DFT results

crystal; system; functional; remark; shortest bond from adsorbate N to surface Ga [angstrom]; shortest bond length between adsorbate N and surface N [angstrom]
atomic N adsorbed on GaN(0001), with three Cl for every four top Ga atoms; adsorbate surface density 0.95 × 10¹⁸ m⁻²; r2SCAN+rVV10; "the slab has an unscreened polarization field; at best metastable, as a reacted form is lower in r2SCAN+rVV10; a bond of the surface opens"; 1.90; 1.35